When Sc substituting for Zr in ZrPtGa (P-62c) (1 in 12) is calculated with r2SCAN, the average DOS within approximately ±0.4 eV of the Fermi level is 0.358 states/eV per atom. We ran MGGAC on Tl2AgPdCl6 (Fm-3m, No. 225) and found that its average DOS within approximately ±0.4 eV of the Fermi level is 0.268 states/eV per atom. We ran v2-sregTM on W2TiHf2N5 (Imm2) and found that its average DOS within approximately ±0.4 eV of the Fermi level is 0.345 states/eV per atom. We ran HSE06 on S substituting for B in AlB2-type MgB2 (P6/mmm) (1 in 48) and found that its average DOS within approximately ±0.4 eV of the Fermi level is 0.162 states/eV per atom. When Cd substituting for Pt in L10 NiPt (P4/mmm) (6.25% Cd) is calculated with MS-B86bl (remark: doubtful: the cells may be in different spin or electronic states, so their differences needn't come from the stated change), the average DOS within approximately ±0.4 eV of the Fermi level is 0.945 states/eV per atom, the spin polarisation near the Fermi level is -38.36 %, the total spin moment ms of the cell is 18.7 Bohr magnetons and the largest single-site spin moment (m_max) is 0.914 Bohr magnetons. We ran HSE06 on the point defect Li_Ag in AgPt6W (P4/mmm, No. 123) (1 of 4 replaced) and found that its average DOS within approximately ±0.4 eV of the Fermi level is 0.454 states/eV per atom. When the point defect Zn_Cu in Al2CuNiPt2Ti2 (P-4m2, No. 115) (1 of 4 replaced) is calculated with HSE06, the average DOS within approximately ±0.4 eV of the Fermi level is 0.376 states/eV per atom. When the point defect Hf_Sc (site 2 of 3) in Sc5SeS5 (P-1, No. 2) (1 of 15 replaced) is calculated with r²SCAN+SOC, the average DOS within approximately ±0.4 eV of the Fermi level is 0.379 states/eV per atom. We ran optB88-vdW on the point defect Li_Ti in TiZrSe4 (P2/m, No. 10) (1 of 4 replaced) and found that its average DOS within approximately ±0.4 eV of the Fermi level is 0.434 states/eV per atom. We ran r2SCAN on SnGa3Zn4La2 (P-4m2, No. 115) and found that its average DOS within approximately ±0.4 eV of the Fermi level is 0.264 states/eV per atom. We ran vdW-DF3-opt2 on Ta2PtGe2 (C2/m) and found that its average DOS within approximately ±0.4 eV of the Fermi level is 0.379 states/eV per atom. When Ti substituting for V (site 2 of 4) in Nb3V8Al (P3m1) (1 in 24) is calculated with r2SCAN, the average DOS within approximately ±0.4 eV of the Fermi level is 1.105 states/eV per atom. When the point defect Ag_Pd (site 4 of 4) in Pd9Mn2Zr (P4/mmm, No. 123) (1 of 18 replaced) is calculated with BEEF-vdW, the average DOS within approximately ±0.4 eV of the Fermi level is 0.616 states/eV per atom, the spin polarisation near the Fermi level is 7.24 %, the total spin moment ms of the cell is 16.73 Bohr magnetons and the largest single-site spin moment (m_max) is 3.909 Bohr magnetons. We ran MS1 on W2TiMoSe8 (Cm) and found that its average DOS within approximately ±0.4 eV of the Fermi level is 0.304 states/eV per atom. When a neutral Ge vacancy (site 1 of 3) in SnGe3Si10 (R3m) (42-atom cell) is calculated with GFN1-xTB (tight binding), the average DOS within approximately ±0.4 eV of the Fermi level is 0.181 states/eV per atom. We ran HSE06 on the point defect F_N in rock-salt MnN (Fm-3m, No. 225) (1 of 16 replaced) (remark: not the ground state) and found that its average DOS within approximately ±0.4 eV of the Fermi level is 0.198 states/eV per atom, its spin polarisation near the Fermi level is 86.74 %, its total spin moment ms of the cell is 65.95 Bohr magnetons and its largest single-site spin moment (m_max) is 4.104 Bohr magnetons. We ran vdW-DF2 on the neutral point defect Va_In (12-fold site) in In3Zn8Ca3 (C2/m, No. 12) (supercell size: 28 atoms) and found that its average DOS within approximately ±0.4 eV of the Fermi level is 0.490 states/eV per atom. When VCl2I (Cmcm, No. 63) is calculated with LDA, the average DOS within approximately ±0.4 eV of the Fermi level is 0.701 states/eV per atom, the spin polarisation near the Fermi level is 74.84 % and the largest single-site spin moment (m_max) is 1.471 Bohr magnetons. We ran optB86b-vdW on Ir3VY2 (R-3m, No. 166) and found that its average DOS within approximately ±0.4 eV of the Fermi level is 0.603 states/eV per atom. When WGe2 (I4/mmm) is calculated with WC, the average DOS within approximately ±0.4 eV of the Fermi level is 0.270 states/eV per atom. We ran AM05 on Rh3PtAl4 (Pmmm) and found that its average DOS within approximately ±0.4 eV of the Fermi level is 0.315 states/eV per atom. We ran r2SCAN on a neutral S vacancy (next to 3 In and 1 Sn) in Sn2In3AuS8 (R3m) (28-atom cell) and found that its average DOS within approximately ±0.4 eV of the Fermi level is 0.093 states/eV per atom. We ran PBEsol+SOC on a neutral Sn vacancy in U2Ir2Sn (P4/mbm) (30-atom cell) (remark: doubtful) and found that its average DOS within approximately ±0.4 eV of the Fermi level is 1.953 states/eV per atom, its total spin moment ms of the cell is 6.475 Bohr magnetons, its largest single-site spin moment (m_max) is 0.557 Bohr magnetons and its largest orbital moment magnitude on any atom is 0.946 Bohr magnetons. When the neutral point defect Va_Si in Ga3Sc4Si (Pmm2, No. 25) (supercell size: 32 atoms) is calculated with HSE12s, the average DOS within approximately ±0.4 eV of the Fermi level is 0.621 states/eV per atom. When the point defect S_P in Ni3P (P1, No. 1) (1 of 8 replaced) is calculated with HSE06 (remark: doubtful: the average over energy may be far from the value at the Fermi level itself, and can even change the other way), the average DOS within approximately ±0.4 eV of the Fermi level is 0.363 states/eV per atom. We ran AM05 on Fe3CoSi4 (R3) and found that its average DOS within approximately ±0.4 eV of the Fermi level is 0.803 states/eV per atom, its spin polarisation near the Fermi level is -6.93 % and its largest single-site spin moment (m_max) is 0.503 Bohr magnetons. When Ag4Al7 (P1) is calculated with LDA, the average DOS within approximately ±0.4 eV of the Fermi level is 0.312 states/eV per atom. We ran v2-sregTM on Cr3Ti3CN5 (P3m1, No. 156) (remark: not the ground state) and found that its average DOS within approximately ±0.4 eV of the Fermi level is 0.454 states/eV per atom, its spin polarisation near the Fermi level is 38.22 % and its largest single-site spin moment (m_max) is 2.721 Bohr magnetons. We ran r2SCAN on Ni2TaTiSi4 (Pmm2, No. 25) and found that its average DOS within approximately ±0.4 eV of the Fermi level is 0.582 states/eV per atom, its G_VRH is 78.76 GPa, its Young's modulus (Voigt–Reuss–Hill average) is 203.8 GPa, its Hill-averaged Poisson ratio is 0.294, its longitudinal sound velocity vl (polycrystalline) is 6.139 km s⁻¹ and its isotropic aggregate VS is 3.316 km s⁻¹. We ran PBEsol on the point defect Ag_Zn in ZnZrSc4 (P4/mmm, No. 123) (1 of 4 replaced) and found that its average DOS within approximately ±0.4 eV of the Fermi level is 1.356 states/eV per atom. When TiSc4As5 (I4/m, No. 87) is calculated with optB86b-vdW, the average DOS within approximately ±0.4 eV of the Fermi level is 0.367 states/eV per atom. When Ag3SiTe4 (Pmn21) is calculated with r2SCAN, the average DOS within approximately ±0.4 eV of the Fermi level is 0.522 states/eV per atom.